Task: estimate the r2SCAN result for monoclinic Cs3 F6 Rh1 [C2/m] (+2% axial strain in the [010] direction).
Answer: length of lattice vector a 11.41 Å, b-axis length 6.655 Å, unit-cell edge length c 6.810 Å, mass density 4.773 g/cm^3, ⟨dNN⟩ 2.292 Å and minimum distance from Rh to its nearest neighbors 1.994 Å

Q: What does r²SCAN+D3(BJ) give for rhombohedral Cl1 H1 S1 Zr1 [R3m]?
A: The length of lattice vector a is 3.497 Å, the unit-cell edge length c is 19.17 Å, the mass density is 3.920 g/cm^3 and the ⟨dNN⟩ is 2.311 Å.

Q: What does PBEsol give for tetragonal Cu1 Fe2 Ni3 [P4/mmm] ((110)-plane biaxial strain: +0.75%)?
A: The length of lattice vector a is 2.478 Å, the unit-cell edge length c is 10.58 Å, the mass density is 8.977 g/cm^3, the ⟨dNN⟩ is 2.462 Å, the minimum distance from Ni to its nearest neighbors is 2.454 Å and the longest Ni bond length in the first coordination shell is 2.518 Å.

Q: What does r2SCAN give for monoclinic Fe1 Mn5 [Cm] ((100)-plane biaxial strain: +0.8%)?
A: The length of lattice vector a is 8.924 Å, the b-axis length is 2.469 Å, the unit-cell edge length c is 5.859 Å, the mass density is 8.796 g/cm^3, the ⟨dNN⟩ is 2.398 Å and the minimum distance from Mn to its nearest neighbors is 2.377 Å.

Q: What does r2SCAN give for rhombohedral ordered Cd0.8Zn0.2O [R3m] (external pressure of 4 GPa)?
A: The length of lattice vector a is 3.452 Å, the unit-cell edge length c is 43.61 Å, the mass density is 6.587 g/cm^3, the ⟨dNN⟩ is 2.104 Å, the minimum distance from Cd to its nearest neighbors is 2.160 Å and the longest Cd bond length in the first coordination shell is 2.183 Å.

Task: estimate the r2SCAN result for rhombohedral As6 Ga6 In1 Sb1 [R3m] (external pressure of 4 GPa).
Answer: length of lattice vector a 4.025 Å, unit-cell edge length c 69.25 Å, mass density 5.663 g/cm^3, ⟨dNN⟩ 2.434 Å, minimum distance from As to its nearest neighbors 2.402 Å and longest As bond length in the first coordination shell 2.592 Å

Q: What does r2SCAN give for monoclinic Fe5 S8 V1 [Pm] (external pressure of 20 GPa)?
A: The length of lattice vector a is 8.081 Å, the b-axis length is 3.115 Å, the unit-cell edge length c is 8.219 Å, the mass density is 5.378 g/cm^3, the ⟨dNN⟩ is 2.156 Å and the minimum distance from V to its nearest neighbors is 2.173 Å.

Task: estimate the r2SCAN result for MgCu5S5Se [P3m1].
Answer: length of lattice vector a 3.737 Å, unit-cell edge length c 18.34 Å, mass density 4.350 g/cm^3, ⟨dNN⟩ 2.265 Å, minimum distance from Mg to its nearest neighbors 2.371 Å and longest Mg bond length in the first coordination shell 2.448 Å

Q: What does HSE06 give for triclinic P2 Ru2 S1 Se1 [P-1] (P-1 ordered phase, 36% dissimilar pairs)?
A: The length of lattice vector a is 5.777 Å, the b-axis length is 5.862 Å, the unit-cell edge length c is 11.65 Å, the mass density is 6.780 g/cm^3 and the ⟨dNN⟩ is 2.295 Å.

Task: estimate the PBEsol result for orthorhombic Co7 Ni5 [Pmm2] (+2% axial strain in the [001] direction).
Answer: length of lattice vector a 2.427 Å, b-axis length 7.304 Å, unit-cell edge length c 7.077 Å, mass density 9.346 g/cm^3, ⟨dNN⟩ 2.423 Å and minimum distance from Ni to its nearest neighbors 2.427 Å

Q: What does r2SCAN give for tetragonal Ba1 Ca2 N1 P1 [P4/mmm] (external pressure of 3 GPa)?
A: The length of lattice vector a is 4.736 Å, the mass density is 3.711 g/cm^3, the ⟨dNN⟩ is 2.614 Å, the minimum distance from Ca to its nearest neighbors is 2.368 Å, the longest Ca bond length in the first coordination shell is 2.368 Å and the volumetric strain is -4.716 %.

Q: What does PBEsol give for GaS [Pnnm] (started as Pnnm) (remark: doubtful)?
A: The length of lattice vector a is 4.599 Å, the b-axis length is 9.582 Å, the unit-cell edge length c is 3.637 Å, the ⟨dNN⟩ is 2.326 Å and the minimum Ga–neighbor distance d_min is 2.326 Å.

Q: What does r2SCAN give for Zr3Ti3N [P1]?
A: The length of lattice vector a is 4.941 Å, the b-axis length is 5.233 Å, the unit-cell edge length c is 5.514 Å, the mass density is 5.658 g/cm^3, the ⟨dNN⟩ is 2.150 Å and the minimum distance from Zr to its nearest neighbors is 2.219 Å.

Task: estimate the r2SCAN result for Ta2CoIrGe2 [Pmc21] (+2.4% biaxial strain in the (100) plane).
Answer: length of lattice vector a 3.689 Å, b-axis length 7.451 Å, unit-cell edge length c 6.535 Å, mass density 14.02 g/cm^3, ⟨dNN⟩ 2.483 Å and minimum distance from Ta to its nearest neighbors 2.669 Å

Q: What does r2SCAN give for tetragonal Cu2 Fe1 Ni9 [P4/mmm] (+2.4% axial strain in the [001] direction)?
A: The length of lattice vector a is 3.480 Å, the unit-cell edge length c is 10.73 Å, the mass density is 9.090 g/cm^3, the ⟨dNN⟩ is 2.461 Å, the minimum distance from Fe to its nearest neighbors is 2.461 Å and the longest Fe bond length in the first coordination shell is 2.487 Å.

Task: estimate the HSE06 result for tetragonal Al4 As4 In1 Sb1 [I-4m2] ((001)-plane biaxial strain: +2.4%).
Answer: length of lattice vector a 4.240 Å, unit-cell edge length c 28.59 Å, mass density 4.162 g/cm^3, ⟨dNN⟩ 2.530 Å, minimum distance from In to its nearest neighbors 2.635 Å and longest In bond length in the first coordination shell 2.635 Å

Q: What does HSE06 give for CaMgHg2Zn3S7 [Cm]?
A: The length of lattice vector a is 29.27 Å, the b-axis length is 4.028 Å, the unit-cell edge length c is 5.649 Å, the mass density is 4.502 g/cm^3, the ⟨dNN⟩ is 2.410 Å and the β (conventional cell) is 101.0 °.

Q: What does HSE06+D3 give for orthorhombic N [Cmcm] (external pressure of 3 GPa)?
A: The length of lattice vector a is 4.296 Å, the b-axis length is 5.519 Å, the unit-cell edge length c is 5.289 Å, the mass density is 1.484 g/cm^3, the ⟨dNN⟩ is 1.101 Å and the minimum distance from N to its nearest neighbors is 1.101 Å.
In the lab, N2 (face-centred cubic, Pa-3) at ambient pressure shows a density of 1.026 g/cm³ (single crystal).

Q: What does HSE06 give for rhombohedral Mg1 S7 Zn6 [R3m]?
A: The length of lattice vector a is 3.847 Å, the unit-cell edge length c is 66.16 Å, the mass density is 3.766 g/cm^3 and the ⟨dNN⟩ is 2.351 Å.

Q: What does r2SCAN give for tetragonal Cd1 Pb6 S7 [I4/mmm] ((001)-plane biaxial strain: -0.5%)?
A: The length of lattice vector a is 4.180 Å, the unit-cell edge length c is 41.34 Å, the mass density is 7.264 g/cm^3, the ⟨dNN⟩ is 2.789 Å, the minimum distance from Cd to its nearest neighbors is 2.620 Å and the longest Cd bond length in the first coordination shell is 2.956 Å.

Task: estimate the r2SCAN result for rhombohedral Ga1 In1 O3 [R3m].
Answer: length of lattice vector a 3.337 Å, unit-cell edge length c 18.95 Å, mass density 6.342 g/cm^3 and ⟨dNN⟩ 2.036 Å

Q: What does r2SCAN give for orthorhombic Al1 B1 In2 P4 [Amm2]?
A: The length of lattice vector a is 3.833 Å, the b-axis length is 7.661 Å, the unit-cell edge length c is 11.14 Å, the mass density is 3.971 g/cm^3 and the ⟨dNN⟩ is 2.235 Å.

Q: What does HSE06+D3 give for C10H6Te2 [P-1] (-2.4% biaxial strain in the (001) plane)?
A: The length of lattice vector a is 5.672 Å, the b-axis length is 7.945 Å, the unit-cell edge length c is 10.49 Å, the mass density is 2.783 g/cm^3, the ⟨dNN⟩ is 1.260 Å and the minimum distance from H to its nearest neighbors is 1.080 Å.

Task: estimate the r2SCAN result for orthorhombic Bi1 Cu1 O2 [Pma2].
Answer: length of lattice vector a 4.762 Å, b-axis length 6.537 Å, mass density 7.627 g/cm^3 and ⟨dNN⟩ 1.970 Å